HSE06 hybrid DFT predicts that a neutral missing Se atom (site 1 of 3) in Ag2 Ba1 Ge1 S1 Se3 (space group No. 1) (32-atom cell, chemical potentials of the pure elements) (remark: doubtful: it includes the strain energy of another functional's geometry) has a formation energy of 1.8 eV.